DFT results

ωB97M-V//ωB97X-D3(BJ) predicts that the gas-phase dissociation Ir(hfac)(C2H4)2⁺ → Ir(hfac)(C2H4)⁺ + C2H4 (hfac: hexafluoroacetylacetonato) (remark: not checked against measurements) has an energy change on dissociation at 0 K of 2.33 eV. ωB97M-V//ωB97X-D3(BJ) predicts that the gas-phase dissociation Ta(NtBu)(OH)3⁺ → Ta(NtBu)(OH)2⁺ + OH (remark: not checked against measurements) has an energy change on dissociation at 0 K of 4.29 eV. ωB97M-V//ωB97X-D3(BJ) gives the gas-phase dissociation Al(Me-amd)⁺ → Al + Me-amd⁺ (rearranged) (Me-amd: N,N'-dimethylacetamidinato) (remark: not checked against measurements) an energy change on dissociation at 0 K of 5.96 eV. ωB97M-V//ωB97X-D3(BJ) predicts that the gas-phase dissociation Hf(EtCp)(NMe2)2⁻ → Hf(EtCp)(NMe2)⁻ + NMe2 (remark: not checked against measurements; more diffuse functions might bind the anion more) has an energy change on dissociation at 0 K of 3.69 eV. ωB97M-V//ωB97X-D3(BJ) gives the gas-phase dissociation InMeCl⁻ → InMe + Cl⁻ (remark: not checked against measurements) an energy change on dissociation at 0 K of 1.30 eV. ωB97M-V//ωB97X-D3(BJ) gives the gas-phase dissociation NBr2⁻ (in loosely held pieces) → NBr + Br⁻ (remark: not checked against measurements) an energy change on dissociation at 0 K of 0.56 eV. ωB97M-V//ωB97X-D3(BJ) gives the Co(CO)2⁺ + I dissociation pathway of isolated CoI(CO)2⁺ (remark: not checked against measurements; a ground state's spin is unsure) an energy change on dissociation at 0 K of 0.99 eV. ωB97M-V//ωB97X-D3(BJ) gives the gas-phase dissociation SnMe3(OAc)⁻ (rearranged) → SnMe2(OAc)⁻ (rearranged) + CH3 (remark: not checked against measurements; the ion is at best metastable) an energy change on dissociation at 0 K of 0.73 eV. ωB97M-V//ωB97X-D3(BJ) predicts that the gas-phase reaction TaCl4I⁻ → TaCl4⁻ + I (remark: not checked against measurements; includes a large, rough spin-orbit shift; a ground state's spin is unsure) has an energy change on dissociation at 0 K of 2.93 eV. ωB97M-V//ωB97X-D3(BJ) gives the gas-phase dissociation ReO2(NMe2)⁺ → ReO2⁺ + NMe2 (remark: not checked against measurements; a ground state's spin is unsure) an energy change on dissociation at 0 K of 5.32 eV. ωB97M-V//ωB97X-D3(BJ) predicts that the gas-phase dissociation TiCl2(OH)⁺ → TiCl(OH) + Cl⁺ (remark: not checked against measurements) has an energy change on dissociation at 0 K of 8.95 eV. ωB97M-V//ωB97X-D3(BJ) predicts that the gas-phase dissociation SnF2(NH2)2⁺ → SnF(NH2)2⁺ + F (remark: not checked against measurements) has an energy change on dissociation at 0 K of 2.75 eV. ωB97M-V//ωB97X-D3(BJ) predicts that the gas-phase dissociation AlMe2(NHMe)⁺ → AlMe(NHMe)⁺ + CH3 (remark: not checked against measurements) has an energy change on dissociation at 0 K of 1.64 eV. ωB97M-V//ωB97X-D3(BJ) gives the gas-phase dissociation GaCl2(StBu)⁺ → GaCl(StBu) + Cl⁺ (remark: not checked against measurements) an energy change on dissociation at 0 K of 8.15 eV. ωB97M-V//ωB97X-D3(BJ) gives the gas-phase dissociation SiH(NEt2)⁺ → Si(NEt2) + H⁺ (remark: not checked against measurements) an energy change on dissociation at 0 K of 8.86 eV. ωB97M-V//ωB97X-D3(BJ) gives the gas-phase fragmentation Sn(NH2)⁺ → NH2⁺ + Sn (remark: not checked against measurements; an atom's spin-orbit lowering may be too small) an energy change on dissociation at 0 K of 7.55 eV.